{"compound": "YCuC", "space_group": "P4_2/mmc", "method": "PBEsol+SOC", "N(E) within ~0.2 eV of EF [states/eV per atom]": 0.303}
{"compound": "Pb7Bi2", "space_group": "P-31m", "method": "r2SCAN meta-GGA", "N(E) within ~0.2 eV of EF [states/eV per atom]": 0.579}
{"compound": "corundum-type V2O3", "space_group": "R-3c", "system": "+3.38% shear strain between [0001] and [11-20]", "method": "OFR2", "N(E) within ~0.2 eV of EF [states/eV per atom]": 0.614, "degree of spin polarisation around EF [%]": 97.75, "maximum atom-resolved spin moment [μB]": 1.873, "measured": "unstrained V2O3 (R-3c): ordered moment = 1.2 μB (for V)"}
{"compound": "MnCdAl2", "space_group": "I4/mmm", "system": "on the lattice of MnGaAl2", "method": "DFT-LDA", "N(E) within ~0.2 eV of EF [states/eV per atom]": 0.278, "mean Fermi velocity ⟨vF⟩ [10⁵ m/s]": 3.136, "degree of spin polarisation around EF [%]": 37.60, "maximum atom-resolved spin moment [μB]": 1.133, "magneto-crystalline anisotropy energy per atom (positive values indicate an easy axis) [meV atom⁻¹]": 0.015, "E_MCA/V (easy axis positive) [MJ/m³]": 0.183}
{"compound": "Ta2Ru2SiGe", "space_group": "Pm", "method": "r2SCAN meta-GGA", "N(E) within ~0.2 eV of EF [states/eV per atom]": 0.683}
{"compound": "Mg4Sb2N", "space_group": "I4/mmm", "system": "on the lattice of Mg4Bi2N", "method": "DFT (PBEsol)", "N(E) within ~0.2 eV of EF [states/eV per atom]": 0.417, "GH [GPa]": 20.24, "Young's modulus E in the Hill approximation [GPa]": 53.83, "elastic constant C11 [GPa]": 79.76, "elastic constant C12 [GPa]": 48.22, "elastic constant C13 [GPa]": 32.70}
{"compound": "Hf5C4O", "space_group": "R-3m", "system": "on the lattice of Ti5C4O", "method": "r2SCAN meta-GGA", "N(E) within ~0.2 eV of EF [states/eV per atom]": 0.224, "GH [GPa]": 279.3, "Young's modulus E in the Hill approximation [GPa]": 707.4, "elastic constant C11 [GPa]": 871.9, "elastic constant C12 [GPa]": 281.4, "elastic constant C13 [GPa]": 369.1}
{"compound": "bcc iron", "space_group": "Im-3m", "method": "LDA+SOC", "N(E) within ~0.2 eV of EF [states/eV per atom]": 1.026, "maximum atom-resolved spin moment [μB]": 2.000, "largest absolute orbital contribution to an atom's magnetic moment [μB]": 0.046, "measured": "ordered moment = 2.2 μB (for Fe, polarized neutron diffraction)"}
{"compound": "SrB2PbSe6", "space_group": "R-3", "method": "BEEF-vdW", "N(E) within ~0.2 eV of EF [states/eV per atom]": 0.448}
{"compound": "B2 cadmium oxide", "method": "r2SCAN meta-GGA", "N(E) within ~0.2 eV of EF [states/eV per atom]": 0.285, "mean Fermi velocity ⟨vF⟩ [10⁵ m/s]": 1.462}
{"compound": "TiNb2In", "space_group": "P4_2/mmc", "method": "DFT-LDA", "N(E) within ~0.2 eV of EF [states/eV per atom]": 1.452}
{"compound": "Y4SnTe4", "space_group": "C2/m", "method": "mBEEF", "N(E) within ~0.2 eV of EF [states/eV per atom]": 0.060}
{"compound": "W4Ni", "space_group": "I4/m", "system": "-3% biaxial strain in the (001) plane, other dimensions held", "method": "r2SCAN meta-GGA", "N(E) within ~0.2 eV of EF [states/eV per atom]": 0.707, "ΔE vs. the undeformed cell [meV atom⁻¹]": 57.27, "avg. in-plane stress (+ = tension) [GPa]": -21.62}
{"compound": "Sc2PdGa2", "space_group": "Amm2", "system": "on the lattice of Sc2NiGa2", "method": "DFT (PBEsol)", "N(E) within ~0.2 eV of EF [states/eV per atom]": 0.691}
{"compound": "TiWN2", "space_group": "P3m1", "system": "+0.8% uniaxial strain along [1-100]", "method": "DFT (PBEsol)", "N(E) within ~0.2 eV of EF [states/eV per atom]": 0.608, "ΔE vs. the undeformed cell [meV atom⁻¹]": 0.316, "uniaxial stress (tension positive) [GPa]": 1.202}
{"compound": "RuPt2NiAl4", "space_group": "Cmmm", "method": "MS2", "N(E) within ~0.2 eV of EF [states/eV per atom]": 0.325}
{"compound": "TaMnPd6", "space_group": "P4/mmm", "system": "at 10 GPa", "method": "HSE06 hybrid DFT", "N(E) within ~0.2 eV of EF [states/eV per atom]": 0.202, "degree of spin polarisation around EF [%]": 17.23, "maximum atom-resolved spin moment [μB]": 4.441}
{"compound": "Co8NiPt", "space_group": "P3m1", "method": "rMS-RPBEl", "N(E) within ~0.2 eV of EF [states/eV per atom]": 0.708, "degree of spin polarisation around EF [%]": -58.92, "maximum atom-resolved spin moment [μB]": 1.874}
{"compound": "HfNbSe2Te2", "space_group": "P3m1", "method": "BEEF-vdW", "N(E) within ~0.2 eV of EF [states/eV per atom]": 0.570}
{"compound": "MgPtNiIn", "space_group": "F-43m", "system": "+2% uniaxial strain along [111]", "method": "rSCAN", "N(E) within ~0.2 eV of EF [states/eV per atom]": 0.496, "mean Fermi velocity ⟨vF⟩ [10⁵ m/s]": 6.923}
{"compound": "NiMoSb2", "space_group": "P6_3/mmc", "method": "BEEF-vdW", "N(E) within ~0.2 eV of EF [states/eV per atom]": 0.510}
{"compound": "Lu3CP", "space_group": "Cmcm", "method": "DFT (PBEsol)", "N(E) within ~0.2 eV of EF [states/eV per atom]": 0.743, "GH [GPa]": 64.43, "Young's modulus E in the Hill approximation [GPa]": 159.8, "ν (Hill average)": 0.240, "polycrystalline longitudinal elastic wave velocity vl [km/s]": 4.288, "polycrystalline transverse sound velocity [km/s]": 2.507}
{"compound": "TaMn2Ga", "space_group": "P4/mmm", "method": "vdW-DF-cx", "N(E) within ~0.2 eV of EF [states/eV per atom]": 0.669, "mean Fermi velocity ⟨vF⟩ [10⁵ m/s]": 2.485, "degree of spin polarisation around EF [%]": -63.55, "maximum atom-resolved spin moment [μB]": 1.233}
{"compound": "TiPtGe2", "space_group": "Pmc21", "system": "+3% uniaxial strain along [010]", "method": "optB88-vdW", "remark": "doubtful: it relaxed to a cell whose proportions differ from the given one's by over 8%", "N(E) within ~0.2 eV of EF [states/eV per atom]": 0.583, "ΔE vs. the undeformed cell [meV atom⁻¹]": 3.237, "uniaxial stress (tension positive) [GPa]": 2.384}